Computed values

low-density amorphous structure of InGaZnO4 at 5.53 grams per cubic centimetre, H atom (neighbours Zn at 1.58 Å (which has 2 O), Zn at 1.88 Å (4 O); nearest O at 2.47 and 2.62 Å) at an O vacancy with one H 2.3 Å away (charge 0; as H on metal; the missing O was bonded to 1 Ga and 2 Zn; the metals nearest to the vacant site are Ga at 1.6 Å, Zn at 2.0 Å, Zn at 2.7 Å, Ga at 3.0 Å and Ga at 3.7 Å) by HSE06 on r²SCAN geometries (remark: a learned potential made the glass; the structure isn't a minimum in HSE06; it may ionize in a larger cell; this form is never the stable one in HSE06) -> net s spin on the atom (in its PAW sphere) 0.052 electrons
baddeleyite-type HfO2, S replacing O next to Nb replacing Hf (SO–NbHf), charge -1, spin 1, on the O site with 3 Hf at a mean 2.08 Å, about C1 symmetry, nucleus: O with 3 Hf at 2.12 to 2.23 Å and 1 Nb at 2.24 Å, 2.24 Å from the atom with the most spin by r²SCAN on HSE06 geometries -> quadrupole coupling eQVzz/h of ¹⁷O -1.41 MHz, net spin on the atom (in its Voronoi cell) 0.056 electrons
single iron adatom at a close-packed step of Mo(110) by RPBE (remark: the same calculation in r2SCAN+rVV10 missed its lab check on metal adatoms) -> adsorption energy at the step's foot, from the free atom (negative if bound) -4.190 eV
additional S atom in a-WN, no ZPVE, mean of per-cell values by PBEsol on rescaled r²SCAN geometries (remark: not checked against measurements; an unconverged hop may be higher; for H in metallic glasses such barriers are mostly above the measured ones; a learned potential made the glass) -> activation energy of permeation (per atom, from triplet S2 gas) 3.26 eV
ferroelectric o-phase (Pca21) Hf0.5Zr0.5O2 (001) layer between two grounded Mo (110) contacts, 8 cation planes thick, ordered alloy, bcc Mo strained to fit the film, single domain, polarization counted from cubic fluorite, with Ge in place of all the outermost cations at its top interface, polarized away from the top interface by PBEsol on r²SCAN+rVV10 geometries (remark: the same calculation in HSE06 missed its lab check; an interface reacted; the film became distorted at an interface) -> electron barrier (interface that the polarization points away from) 2.38 eV, electron barrier (interface that the polarization points toward) 1.23 eV, hole barrier (interface that the polarization points away from) 1.69 eV, hole barrier (interface that the polarization points toward) 2.84 eV
gaseous AuMe(CNMe), name: methyl(methyl isocyanide)gold by G0W0@ωB97X-D3(BJ)//ωB97X-D3(BJ) (remark: not checked against measurements) -> binding energy of occupied level 7 (counted from the highest, with levels of like energy grouped) 15.9 eV, binding energy of occupied level 8 (counted from the highest, with levels of like energy grouped) 17.3 eV, binding energy of occupied level 9 (counted from the highest, with levels of like energy grouped) 19.4 eV, binding energy of occupied level 10 (counted from the highest, with levels of like energy grouped) 20.6 eV, binding energy of occupied level 11 (counted from the highest, with levels of like energy grouped) 25.9 eV, binding energy of occupied level 12 (counted from the highest, with levels of like energy grouped) 30.9 eV
wurtzite AlN in P63mc, Ga on Al's site next to Si on Al's site, charge +1 by r2SCAN (remark: such values missed their lab check, which had only other elements) -> initial-state Al 2p binding-energy shift from the perfect crystal (one atom 2.6 Å from the defect's centre) 0.58 eV, initial-state Al 2p binding-energy shift from the perfect crystal (one atom 3.4 Å from the defect's centre) 0.60 eV, initial-state Al 2p binding-energy shift from the perfect crystal (one atom 3.5 Å from the defect's centre) 0.35 eV, initial-state Al 2p binding-energy shift from the perfect crystal (one atom 4.1 Å from the defect's centre, the lower in value of 2 sorts there) 0.31 eV, initial-state Al 2p binding-energy shift from the perfect crystal (mean over 3 atoms 4.1 Å from the defect's centre, the higher in value of 2 sorts there) 0.59 eV
Si3Ge:Bi (P-4m2, [Bi] = 3.8×10²⁰ cm⁻³, 1.04% of Si sites), ordered alloy host, neutral periodic dopants, site surrounded by 2 Si and 2 Ge, undoped r2SCAN lattice kept, Wyckoff site symmetry mm2, no SOC by TASK on r²SCAN geometries (remark: the same calculation in HSE06 missed its lab check; another form is close in energy, and other methods may prefer it) -> theoretical change in the band gap (undoped host with as many electrons in jellium) -0.014 eV
rocksalt MgO, Ti replacing Mg next to F replacing O (TiMg–FO), charge 0, spin 3/2, about Cs symmetry, nucleus: O with 5 Mg at 2.05 to 2.11 Å and 1 Ti at 2.23 Å, 2.23 Å from the atom with the most spin by r²SCAN on HSE06 geometries (remark: in a test radical the isotropic part was over 25% off the all-electron value) -> isotropic ¹⁷O hyperfine coupling a -4.19 MHz, axial ¹⁷O hyperfine coupling b (A∥ = a + 2b) 0.67 MHz
MoN in No. 62, interstitial Pd (Pd(i)) by optB86b-vdW on r²SCAN geometries (remark: not checked against measurements; the perfect host can distort, which makes this less sure; it pushes an atom of N off its site) -> solution energy (against bulk Pd) 7.59 eV
β-Ga2O3 in C2/m, S on O's site next to Zn on Ga's site, in its lowest form at each charge by HSE06 (remark: its two charges lie on unlike sites or axes; not checked against measurements) -> transition level above the valence band top at a hydrostatic volume change of -1.5% (+1/-1) 1.991 eV, transition level above the valence band top at a hydrostatic volume change of +1.5% (+1/-1) 1.981 eV, transition level above the valence band top at -2% biaxial strain in the (001) plane (+1/-1) 2.012 eV, transition level above the valence band top at +2% biaxial strain in the (001) plane (+1/-1) 1.860 eV, transition level above the valence band top at -1% strain under uniaxial stress along [100] (+1/-1) 2.001 eV, transition level above the valence band top at +1% strain under uniaxial stress along [100] (+1/-1) 1.966 eV
bare Ir(111), ordered monolayer of the phosphonic acid C11H25O3P (R-PO(OH)2 → RPO3H* + ½ H2, R = undecyl), 5.24 molecules per nm², 1 per cell by BEEF-vdW on rev-vdW-DF2 geometries (remark: this kind of calculation missed its lab check; such changes were mostly too negative) -> change in work function on coating -2.46 eV
GaP in No. 216, knocked-on phosphorus atom, individual trajectory, 144-atom cell, T = 0 K, struck atom bound to 4 Ga atoms and given 11.9 eV of kinetic energy, directed about 3° from [111] and 68° from the direction of a bonding partner, Ga atom 4.0 Å forward along the recoil axis at a lateral offset of 2.0 Å by r²SCAN molecular dynamics -> time of the highest potential energy 102.8 fs, distance of the struck atom from its site (at the highest potential energy) 3.94 Å, closest Ga-Ga approach in the cell 2.40 Å, closest Ga-P approach in the cell 2.00 Å, closest P-P approach in the cell 2.01 Å
HfSiO4 in No. 141, O vacancy defect next to B replacing Si (VO–BSi), charge +2, spin 1/2, about Cs symmetry, nucleus: O with 1 B at 1.34 Å and 2 Hf at 2.19 to 2.31 Å, 2.39 Å from the atom with the most spin, mean of 2 alike by r²SCAN on HSE06 geometries (remark: in a test radical the isotropic part was over 25% off the all-electron value) -> isotropic ¹⁷O hyperfine coupling a -8.93 MHz, axial ¹⁷O hyperfine coupling b (A∥ = a + 2b) -14.7 MHz
polar orthorhombic (Pca21) Hf0.5Zr0.5O2 with Sc on 3.12% of the cation sites and F on 1.56% of the anion sites, stress-free, one quasi-random Zr16Hf15ScO63F cell, uniform polarization reversal with oxygen crossing the cation planes, through Pbcm by r2SCAN (remark: the same calculation in r2SCAN+rVV10 missed its lab check; real films switch at far lower fields) -> intrinsic coercive field from the path's steepest slope (forward) 16.0 MV/cm, intrinsic coercive field from the path's steepest slope (backward) 16.0 MV/cm
C in Fd-3m, Pt on C's site, charge -2, spin 1, about C3v symmetry, nucleus: C with 3 C at 1.47 to 1.50 Å and 1 Pt at 1.89 Å, 1.89 Å from the atom with the most spin, mean of 3 alike by r²SCAN on HSE06 geometries (remark: the ground state is unsure; in a test radical the isotropic part was over 25% off the all-electron value) -> isotropic ¹³C hyperfine coupling a 19.3 MHz, axial ¹³C hyperfine coupling b (A∥ = a + 2b) 14.4 MHz